First-principles data

[r2SCAN+rVV10 with HSE06 band edges] C₆H₆NNaO₃S [P2₁/c, No. 14], hydrogen vacancy, site 4e at 0.14 0.08 0.8 (remark: further charges may be stable): number of unpaired electrons per defect of charge 0 = 1, number of unpaired electrons per defect of charge -1 = 0.00
[r2SCAN+rVV10 with HSE06 band edges] Ga₂TeSe₄ [I4/m, No. 87], iodine substitutional on selenium (remark: further charges may be stable): number of unpaired electrons per defect of charge +1 = 0.00, number of unpaired electrons per defect of charge 0 = 1
[r2SCAN with HSE06 band edges] copper germanium selenide [Cc, No. 9], copper on the germanium site (remark: further charges may be stable): number of unpaired electrons per defect of charge -1 = 2, number of unpaired electrons per defect of charge -2 = 1
[r2SCAN with HSE06 band edges] CaBi2Ta2O9 [Cmc21], Ta vacancy: number of unpaired electrons per defect of charge -5 = 0.00